First-principles data

## Al1 Co3 Sc2, (101̄0)-oriented film, ≈9-Å-thick layer with the outermost Co substituted by Ni, indices in the ordered crystal's lattice basis
DFT (LDA) results
remark: doubtful
work function Φ: 3.0 eV